Computed values

According to OFR2, V<sub>3</sub>Cr<sub>5</sub> in Im-3m, #229 has a density of states N(E) averaged over approximately E<sub>F</sub> ± 0.4 eV of 0.816 states/eV per atom.